Simulation summary

PBE0@PBE predicts that an isolated sheet of Bi$_5$SbTe$_9$ (space group Cm, no. 8) (2 monolayers) has a VBM depth below vacuum of 5.50 eV.
DFT-PBEsol gives a (100)-oriented NiPtGeSi surface (space group Pmn2$_1$, no. 31) (3.6 Å thick film) a γ$_{surf}$ of 1.41 J m-2.